| formula | symmetry | functional | result |
|---|---|---|---|
| Sr-La-Pt compound SrLaPt | #123 | r²SCAN | resistivity–mean free path product along the worst axis 28.4 ×10⁻¹⁶ Ω m² |
| niobium oxide Nb₂O₃ | #15 | r²SCAN | electric field gradient V_zz at Nb 3.07 ×10²¹ V/m²; asymmetry parameter η of the Nb EFG tensor 0.86; magnitude of C_Q(Nb) 23.8 MHz; Nb NQR frequency ν_NQR (highest line) 3.71 MHz |